| compound | space group | system | method | remark | result |
|---|---|---|---|---|---|
| SnZn2Se4 | I-4 | zinc vacancy, Wyckoff position 2a at (0, 0, 0), chemical potentials most favourable to the defect | r2SCAN+rVV10 with HSE06 band edges | further charges may be stable | formation energy E_f of the defect with charge 0 for a Fermi level at the top of the valence band 1.70 eV; formation energy E_f of the defect with charge -1 for a Fermi level at the top of the valence band 2.28 eV; formation energy E_f of the defect with charge -2 for a Fermi level at the top of the valence band 3.21 eV |
| CuBS1.781Se0.219 | I-42d | random alloy | HSE06 | - | bandgap calculated with spin–orbit coupling (SOC) 2.65 eV; computed band gap bowing parameter 0.60 eV |
| disilicon dinitride oxide | Cmc2_1 | silicon vacancy | PBE0 | the host may rearrange around v_Si(-2); v_Si can rearrange into a lower defect | (0/2-) transition level above the valence band 3.05 eV |
| hafnium tritelluride | P2_1/m | dilute solid solution of silicon | r2SCAN+rVV10 | it replaces Hf; with a chemical potential of -2.89 eV for the replaced atom | enthalpy of solution from the pure element 1.20 eV |
| D019 Rh3Mo | - | neutral rhodium vacancy, Rh-rich growth conditions | r²SCAN | - | formation energy E_f 2.3 eV |
| lithium gallate | Pna2_1 | (110) surface, top layer LiO, then Li | r²SCAN | - | computed electronic band gap of the surface 1.94 eV |
| rhombohedral nickel carbide | - | neutral carbon vacancy, C-rich growth conditions | r²SCAN | - | formation energy E_f 0.1 eV |
| SnTi2Sc | Cmcm | (110) surface, top layer Sn, then Ti | r²SCAN | - | workfunction 4.5 eV |
| Zr3GaN | Cmcm | (130) surface, ending in Ga over Zr | r²SCAN | - | specific surface energy 1.8 J/m² |
| double perovskite lanthanum zinc titanate | - | (010) surface, top layer O, then O and La, from the bulk band edges | r²SCAN | - | CBM depth below vacuum 2.7 eV |
| Zr2N2Se | P63/mmc | Zr vacancy, in the growth that favours it most | r2SCAN with HSE06 band edges | - | formation energy for EF in the middle of the band gap 6.13 eV |
| Sm2O2CN2 | P-3m1 | chlorine atom occupying an oxygen lattice site, defect formation energy minimized over growth conditions | r2SCAN with HSE06 band edges | further charges may be stable | formation energy E_f of the defect with charge +1 for a Fermi level at the top of the valence band -0.35 eV; formation energy E_f of the defect with charge 0 for a Fermi level at the top of the valence band 3.98 eV; formation energy E_f of the defect with charge -1 for a Fermi level at the top of the valence band 8.63 eV |
| CrCuAgF6 | C2/c | (110) surface, top layer Cu (out of CuCrF), then 2 F (out of 3 F), F (out of 3 F), CrF (out of CuCrF) and F, from the bulk band edges | HSE06 | - | IP 6.0 eV |
| ZnMgSe2 | P-4m2 | magnesium vacancy, defect formation energy minimized over growth conditions | r2SCAN+rVV10 with HSE06 band edges | further charges may be stable | formation energy E_f of the defect with charge +3 for a Fermi level at the top of the valence band 1.24 eV; formation energy E_f of the defect with charge +2 for a Fermi level at the top of the valence band 1.26 eV; formation energy E_f of the defect with charge 0 for a Fermi level at the top of the valence band 2.49 eV; formation energy E_f of the defect with charge -1 for a Fermi level at the top of the valence band 3.00 eV; formation energy E_f of the defect with charge -2 for a Fermi level at the top of the valence band 4.51 eV |
| Cd(H2PO4)2·2H2O | P2_1/c | - | HSE06 | - | computed 1L band gap 6.55 eV |
| In2BaSe4 | Fddd | indium vacancy, 32h site at (0.09, 0.3, 0.25) | r2SCAN+rVV10 with HSE06 band edges | - | E_ZPL (hole capture, initial charge 0) 1.50 eV; structural relaxation energy after a defect of charge 0 captures a hole 1.06 eV |